r²SCAN on r²SCAN+rVV10 geometries run on clean Cu2O(111) surface, surface Cu atom (bonded to O; 3.0 Å below the adsorbate-free surface's top heavy atom; one of 3 alike) beside reacted GaEt3 (split into C4H10Ga (on O) and C2H5CuO (with CuO from the slab, with no bond to the surface)), θ = 0.81 nm⁻² (remark: another termination may be more stable; the surface is metastable, as it has a lower form; includes a rearrangement of the slab; other products may be lower) finished: Bader atomic charge q(Cu) in the electronic ground state = 0.24 e, final-state partial charge on Cu from Bader analysis, including the charge of the core hole = 0.77 e, difference between the highest and lowest initial-state Cu 2p3/2 shifts of like atoms = 0.19 eV
r²SCAN with semicore states run on amorphous In-Zn mixed oxide with a molar In-to-Zn ratio of 1:2, In atom (bonded to 5 O at 2.09 to 2.26 Å), defect-free quenched configuration #7 (remark: such values missed their lab check, which had only other elements; a learned potential made the glass) finished: QCC C_Q for In-115 = -105 MHz
r²SCAN on HSE06 geometries run on cubic diamond (C), Cd substitutional (CdC), charge +1, spin 3/2, about Td symmetry, nucleus: C with 4 C at 1.52 to 1.55 Å, 2.27 Å from the atom with the most spin, mean of 12 alike finished: atomic spin population (Voronoi partitioning) = 0.040 electrons
HSE06-D3(BJ)//r²SCAN+rVV10 run on Si(100)-(2×1), with one H on each dimer atom, etch step (*Si)2(*SiH)Si• + IF5(g) → (*Si)2(*SiH)SiF + IF4(g) (the dangling bond taking F from IF5), 1.18 nm² cell (remark: not checked against measurements; other bonds change too) finished: energy of reaction for infinitely separated reactants and products = -1.74 eV, ΔE (separated reactants → adsorbed products) = -3.28 eV, desorption energy of the gas-phase product = 1.54 eV
r²SCAN with semicore states run on amorphous Ga-Zn oxide (Ga:Zn = 2:1), O atom (bonded to 2 Ga and 1 Zn at 1.85 to 1.91 Å), defect-free, quenched sample 6 (remark: such values missed their lab check; a learned potential made the glass) finished: ¹⁷O NMR quadrupolar coupling parameter C_Q = 5.45 MHz
r²SCAN+rVV10 run on low-cristobalite SiO2(101) (single-silanol coverage: 4.9 nm⁻²), band of the O-H stretch of hydrogen-bonded OH bonded to Si (one mode per cell) at the reacting site after the step O-Ru(C5H5)* + HCOOH → O-Ru(O2CH)* + CpH (earlier: RuCp2 binds at O-H and loses Cp as CpH), cell area 1.6 nm² (remark: such values missed their lab check in r2SCAN+rVV10; the product may have lower forms) finished: harmonic vibrational frequency = 3470 1/cm, harmonic frequency ω of the deuterated analog (D for H) = 2531 1/cm
r²SCAN+rVV10 on r²SCAN geometries run on TiGe2 [Fddd, No. 70], mode I cleavage on (001), C54 cell with b < a < c, bulk layer spacing d = 2.19 Å at the cleavage plane, two mixed Ti–Ge surfaces (remark: not checked against measurements) finished: ideal work of separation W_sep to create two unrelaxed surfaces = 3.94 J/m², maximum traction under rigid separation (estimated at the r2SCAN peak-traction opening) = 28.9 GPa
G0W0@ωB97X-D3(BJ)//ωB97X-D3(BJ) run on gaseous MoCl(OEt), name: chloro(ethoxo)molybdenum (remark: not checked against measurements) finished: ionisation energy of occupied level 7, counted from the highest, degenerate levels grouped = 11.2 eV, ionisation energy of occupied level 8, counted from the highest, degenerate levels grouped = 11.3 eV, ionisation energy of occupied level 9, counted from the highest, degenerate levels grouped = 11.4 eV, ionisation energy of occupied level 10, counted from the highest, degenerate levels grouped = 11.7 eV, ionisation energy of occupied level 11, counted from the highest, degenerate levels grouped = 12.0 eV, ionisation energy of occupied level 12, counted from the highest, degenerate levels grouped = 12.2 eV
rev-vdW-DF2 run on reaction Sc(Me-amd)Cp2* → Sc(CH3NC(CH3)NCH2)Cp2* + H* on Al/Sc-terminated Al3Sc(111) precovered with 2.0 Me-amd per nm², 2.03 nm² cell, Me-amd: N,N'-dimethylacetamidinate finished: breaking C-H bond distance at the TS = 1.98 Å, absolute value of the transition-state imaginary frequency, frozen slab = 204 1/cm, Bader charge on the adsorbate in the transition state (net) = -0.63 e, zero-point energy correction to the forward activation energy = -0.21 eV
ωB97M-V/SMD//B3LYP-D4 run on Si-Cl bond scission by NH3 in the halogen-etched Si model cluster Si(SiH3)3-Cl in water, associative attack at 1 molar etchant, with 3 more water molecules included explicitly (remark: this method missed its lab check; rough, as its top isn't a saddle) finished: gas-phase electronic contribution to ΔG‡ at 25 °C = 59.7 kJ mol⁻¹, solvation contribution to the Gibbs free energy of activation (implicit solvent, 25 °C) = -91.4 kJ mol⁻¹, zero-point energy contribution to the Gibbs free energy of activation at 25 °C = 13.5 kJ mol⁻¹, thermal enthalpy component of the free energy barrier at 25 °C = -3.2 kJ mol⁻¹
r2SCAN meta-GGA run on Sn diffusion along the fcc Rh Σ3[1-10](111) STGB (remark: this method missed its lab check) finished: migration barrier of the Sn_Rh–V_Rh complex in the [1-10] direction = 1.77 eV, migration barrier of the Sn_Rh–V_Rh complex in the [11-2] direction = 1.77 eV
r²SCAN ΔSCF on HSE06 geometries run on a-Al2O3/a-InGaZn4O7 stack, O atom (bonded to 3 Al at 1.73 to 1.89 Å; 3.0 Å from the defect's centre; 3.8 Å into the amorphous Al2O3 from the interface) at an O vacancy with 2 N in place of 2 O beside it (charge +3; spin moment 1 μB; 0.8 Å into the amorphous Al2O3 from the interface) in a stack (remark: atoms' shifts narrowly missed their lab check; one small model of the interface; the mean of any spin-split line; includes a wider rearrangement of the stack; atoms move off their sites) finished: O 1s BE shift (reference: mean peak position inside the amorphous Al2O3, defect absent) = 0.54 eV
ωB97M-V/SMD//B3LYP-D4 run on aqueous oxidation of the Ge-Si bond of Ge(OH)-Si at a corner of a ten-atom cage cut from silicon and capped with H, as on a (111) face, with Si elsewhere (a cluster model of SiGe) by peracetic acid, 3 extra explicit H2O, [etchant] = 1 M, multistep oxidation pathway (remark: this method missed its lab check; the change with temperature is unreliable; ωB97M-V's barriers for Ge and SiGe are far above those from measured etch rates) finished: Gibbs free energy barrier at 80 °C (largest rise from the reactants or any preceding minimum) = 89.1 kJ mol⁻¹, log10 of the per-bond transition state theory rate in s⁻¹ at 80 °C in 1 M etchant = -0.3
ωB97X-V run on entrance-channel complex of the gas-phase protolysis reaction Ni(acac)2 + (CH3)3CNH2 = Ni((CH3)3CNH)(acac) + Hacac, triplet; Hacac: acetylacetone (enol), acac: acetylacetonate finished: Ni–O separation for the bond that undergoes scission in the reaction = 1.99 Å, bond order (Mayer) of the Ni–O bond broken on going from reactants to products = 0.92, H–N separation for the bond that undergoes scission in the reaction = 1.02 Å, bond order (Mayer) of the H–N bond broken on going from reactants to products = 0.97, r(Ni–N) for the bond made in the reaction = 2.08 Å, Mayer bond order of the Ni–N bond formed in the reaction = 0.43
binary-encounter-Bethe (BEB) theory on G0W0 levels//ωB97X-D3(BJ) run on gaseous Si(OMe)4, name: tetramethoxysilane (remark: not checked against measurements) finished: total electron-impact ionization cross section at 12 eV = 0.291 Å², total electron-impact ionization cross section at 15 eV = 1.91 Å², total electron-impact ionization cross section at 20 eV = 6.21 Å², total electron-impact ionization cross section at 30 eV = 13.1 Å², total electron-impact ionization cross section at 50 eV = 19.5 Å², total electron-impact ionization cross section at 70 eV = 21.3 Å²
r2SCAN meta-GGA run on amorphous oxide with a metal composition of In:Ga:Zn = 3:1:1, O atom (bonded to 4 In; 3.14 Å from the defect) at an O vacancy (charge 0; the missing O was bonded to 1 In and 2 Ga; nearest metals In at 1.5 Å, Ga at 1.6 Å, Ga at 2.4 Å, Zn at 2.7 Å and In at 3.4 Å) (remark: such values missed their lab check; a learned potential made the glass) finished: ¹⁷O NMR quadrupolar coupling parameter C_Q = 1.41 MHz, EFG asymmetry parameter η = 0.80
r²SCAN+rVV10 run on polar orthorhombic (Pca21) HfO2 with Sc on 6.25% of the cation sites and compensating vacancies on 1.56% of the O sites, clamped to the polar phase's (111) plane at +2% biaxial strain, in its own lowest orientation, one quasi-random Hf30Sc2O63 cell finished: ECN(Sc) = 6.0, mean bond length around Sc = 2.142 Å, ECN(Hf) = 6.6, mean bond length around Hf = 2.137 Å, ECN(O) = 3.4, mean bond length around O = 2.138 Å
RPBE ΔSCF on r²SCAN+rVV10 geometries run on bare W(110) surface, N atom (in C2H5N; bonded to 2 C, and to 2 W of the surface) of the adsorbed product of the step NMe2* → MeN=CH2* + H* (earlier: NMe2 is adsorbed alone), θ = 0.88 nm⁻² (remark: its lab check passed, but had no case like this; the product may have lower forms) finished: N 1s core-level binding energy relative to EF (calibrated against one experimental peak) = 398.66 eV
HSE06 hybrid DFT run on monoclinic HfO2 [P21/c], In on Hf's site next to N on O's site, charge +1, spin 1/2, on the O site with 3 Hf at a mean 2.08 Å, about C1 symmetry, nucleus: O with 1 N at 1.39 Å and 3 Hf at 2.24 to 2.29 Å, 1.39 Å from the atom with the most spin finished: l = 1 component of the spin population in the atom's PAW sphere = 0.081 electrons
HSE06 hybrid DFT run on hexagonal La2O3 [P-3m1], Y on La's site next to Zr on La's site, charge 0, spin 1/2, about Cs symmetry, nucleus: La with 7 O at 2.37 to 2.97 Å, 3.62 Å from the atom with the most spin, mean of 2 alike (remark: this charge is never the stable one; the isotropic part lacks core polarization) finished: smallest-magnitude principal value of the ¹³⁹La hyperfine tensor = -4.27 MHz, intermediate-magnitude principal value of the HFC tensor A(¹³⁹La) = -14.1 MHz, principal ¹³⁹La hyperfine coupling of largest magnitude = -15.9 MHz
r2SCAN meta-GGA run on amorphous oxide with a metal composition of In:Ga:Zn = 2:1:2, Zn atom (bonded to 4 O; 2.53 Å from the defect) at interstitial H (charge +1; as a hydroxyl; nearest metals Zn at 2.5 Å, In at 2.6 Å, In at 2.7 Å, Zn at 2.9 Å and In at 3.1 Å) (remark: not checked against measurements; a learned potential made the glass; without the cell's charged background, about 0.2 eV higher per unit of positive charge; with the core hole its sign may differ) finished: initial-state chemical shift of the Zn 1s binding energy from its mean in the defect-free film = -0.22 eV, Zn 1s binding energy shift without final-state effects, relative to the same atom in the absence of the defect = 0.05 eV
PBEsol on HSE06 geometries run on a-Al2O3/a-InGa3Zn2O8 stack, Al on Ga's site (charge 0; 2.1 Å into the amorphous InGa3Zn2O8 from the interface; nearest its centre are Al at 0.0 Å, O at 1.8 Å and O at 1.8 Å) in a stack (remark: atoms' shifts narrowly missed their lab check; one small model of the interface) finished: defect-induced initial-state Al 2p core-level shift for one atom 3.3 Å from the defect center = 0.06 eV, defect-induced initial-state Ga 2p core-level shift for one atom 3.3 Å from the defect center = -0.01 eV, defect-induced initial-state O 1s core-level shift for one atom 3.3 Å from the defect center = 0.02 eV, defect-induced initial-state Zn 2p core-level shift for one atom 3.3 Å from the defect center = 0.01 eV, defect-induced initial-state Ga 2p binding-energy shift averaged over 2 atoms 3.4 Å from the defect center = 0.03 eV, defect-induced initial-state Zn 2p core-level shift for one atom 3.5 Å from the defect center = -0.01 eV
PBEsol on rescaled r²SCAN geometries run on AlN [P6_3mc, No. 186], mode I cleavage on (11-22), corrugated cleavage in wurtzite, interlocking depth 0.31 Å, one half Al-terminated, the other N-terminated (remark: not checked against measurements; may depend on the slab's thickness; this cut was chosen for its relaxed work, and a flat one may break fewer bonds) finished: ideal work of separation W_sep to create two unrelaxed surfaces = 8.58 J/m²
RPBE on r²SCAN geometries run on TiSi2 [Cmcm, No. 63], Bi replacing Si (BiSi), lowest of the nonequivalent sites, elemental-reference or zero-vacancy-energy bounds for the rich limits, equilibrium with other compounds disregarded (remark: not checked against measurements) finished: Bi impurity formation energy in the Ti-rich limit, referenced to bulk Bi = 2.24 eV, Bi impurity formation energy in the Si-rich limit, referenced to bulk Bi = 2.93 eV